Formula & Case & Theory & IAO-derived charge on the gallium atom [e] & Mean intrinsic atomic orbital charge per acetate ligand [e] & Mean IAO partial charge on the H₂O ligands [e] & IAO partial charge of the most positively charged hydrogen atom [e] \\
\hline
[Ga(C2H3O2)3(H2O)3](aq) & octahedral, singlet, ligand bound by 3 carboxyl O; ligand, in any protonation state: acetate & ωB97M-V/SMD//B3LYP-D4 with no outer waters & 1.29 & -0.55 & 0.12 & 0.432 \\